First-principles data

[CCSD(T)//ωB97X-D3(BJ)] gaseous Ge(SiH3)2, name: bis(silyl)germanium: vertical ionization potential = 8.67 eV